Y$_3$RuSn$_2$ [Pnma] by DFT (r2SCAN) => per-atom electron population of the occupied Sn(5p) states 3.1, E$_F$-referenced center of mass of the occupied Sn 5p partial DOS -2.09 eV
Ag7SeF5 [Cmcm] by DFT (r2SCAN) => per-atom electron population of the occupied Ag(4d) states 9.9, E$_F$-referenced center of mass of the occupied Ag 4d partial DOS -2.96 eV, per-atom electron population of the occupied Se(4p) states 4.8, E$_F$-referenced center of mass of the occupied Se 4p partial DOS -3.55 eV, per-atom electron population of the occupied F(2p) states 5.7, E$_F$-referenced center of mass of the occupied F 2p partial DOS -4.60 eV
ScMnGa$_4$ [Pmma] by DFT (r2SCAN) => per-atom electron population of the occupied Ga(4p) states 2.2, E$_F$-referenced center of mass of the occupied Ga 4p partial DOS -3.81 eV
Ca$_4$Ta$_2$O$_9$ [Pbcn] by DFT (r2SCAN) => per-atom electron population of the occupied Ta(5d) states 2.4, mean energy of the filled tantalum 5d states measured from the valence band edge -3.12 eV, per-atom electron population of the occupied O(2p) states 5.1, mean energy of the filled oxygen 2p states measured from the valence band edge -1.71 eV
La$_2$Pd$_4$InAs$_3$ [P$\bar{4}$m2] by DFT (r2SCAN) => per-atom electron population of the occupied In(5s) states 1.2, E$_F$-referenced center of mass of the occupied In 5s partial DOS -5.77 eV, per-atom electron population of the occupied In(5p) states 1.9, per-atom electron population of the occupied As(4s) states 1.6, E$_F$-referenced center of mass of the occupied As 4s partial DOS -11.48 eV, per-atom electron population of the occupied As(4p) states 3.6
GdNi$_2$Si$_2$ [I4/mmm] by DFT (r2SCAN) => per-atom electron population of the occupied Gd(5d) states 2.4, E$_F$-referenced center of mass of the occupied Gd 5d partial DOS -2.94 eV, per-atom electron population of the occupied Gd(4f) states 7.0, E$_F$-referenced center of mass of the occupied Gd 4f partial DOS -4.87 eV, per-atom electron population of the occupied Ni(3d) states 8.9, E$_F$-referenced center of mass of the occupied Ni 3d partial DOS -2.32 eV
Hf$_3$Zr$_3$RhBi$_2$ [P$\bar{6}$2m] by DFT (r2SCAN) => per-atom electron population of the occupied Hf(5d) states 3.0, E$_F$-referenced center of mass of the occupied Hf 5d partial DOS -1.89 eV, per-atom electron population of the occupied Zr(4d) states 3.2, E$_F$-referenced center of mass of the occupied Zr 4d partial DOS -1.70 eV, per-atom electron population of the occupied Rh(4d) states 8.2, E$_F$-referenced center of mass of the occupied Rh 4d partial DOS -3.35 eV
C$_{13}$H$_{10}$Cl$_2$O$_3$ [P$\bar{1}$] by r2SCAN+rVV10 => per-atom electron population of the occupied C(2p) states 2.7, mean energy of the filled carbon 2p states measured from the valence band edge -4.82 eV, per-atom electron population of the occupied H(1s) states 0.7, mean energy of the filled hydrogen 1s states measured from the valence band edge -5.82 eV, per-atom electron population of the occupied O(2p) states 4.5, mean energy of the filled oxygen 2p states measured from the valence band edge -3.95 eV
C$_{12}$H$_8$CuI$_2$N$_2$O$_4$ [P2$_1$/c] by r2SCAN+rVV10 => per-atom electron population of the occupied N(2p) states 3.6, mean energy of the filled nitrogen 2p states measured from the valence band edge -5.50 eV, per-atom electron population of the occupied H(1s) states 0.7, mean energy of the filled hydrogen 1s states measured from the valence band edge -6.43 eV, per-atom electron population of the occupied Cu(3d) states 9.3, mean energy of the filled copper 3d states measured from the valence band edge -2.31 eV
BaGaAsF [P4/nmm] by DFT (r2SCAN) => per-atom electron population of the occupied Ba(5p) states 5.9, E$_F$-referenced center of mass of the occupied Ba 5p partial DOS -14.52 eV, per-atom electron population of the occupied Ga(4s) states 1.4, E$_F$-referenced center of mass of the occupied Ga 4s partial DOS -6.10 eV, per-atom electron population of the occupied Ga(4p) states 1.6, E$_F$-referenced center of mass of the occupied Ga 4p partial DOS -4.29 eV
Y$_3$ZnAl$_3$Si$_2$ [P$\bar{6}$2m] by DFT (r2SCAN) => per-atom electron population of the occupied Y(4d) states 2.3, E$_F$-referenced center of mass of the occupied Y 4d partial DOS -2.56 eV, per-atom electron population of the occupied Zn(3d) states 9.9, E$_F$-referenced center of mass of the occupied Zn 3d partial DOS -8.14 eV, per-atom electron population of the occupied Al(3p) states 2.3, E$_F$-referenced center of mass of the occupied Al 3p partial DOS -3.52 eV
La$_5$AuGa$_4$ [P4/mmm] by DFT (r2SCAN) => per-atom electron population of the occupied Ga(4s) states 1.2, E$_F$-referenced center of mass of the occupied Ga 4s partial DOS -5.92 eV, per-atom electron population of the occupied Ga(4p) states 1.9, E$_F$-referenced center of mass of the occupied Ga 4p partial DOS -1.45 eV